Calculated properties

CsGaHP<sub>3</sub>O<sub>10</sub> [Pca2<sub>1</sub>, #29] / HSE06 / calculated band gap: 7.01 eV
Rb<sub>2</sub>Ag(CO<sub>3</sub>)<sub>2</sub> [C2/m, #12] / HSE06 / sizes of the largest moments within atomic spheres (Ag): 0.43 μB
LaMg<sub>5</sub> [P6/mmm, #191] / r²SCAN (remark: metallic, and in good metals electrons carry most of the heat) / bulk over shear modulus: 1.45 / longitudinal sound speed: 5.21 km/s / transverse sound speed: 3.12 km/s / mean sound speed: 3.46 km/s / Debye temperature: 346 K / minimum lattice thermal conductivity: 0.72 W/(m K)
SnPO4 [P21/c] / r²SCAN / distance to the next valence band: 0.00 eV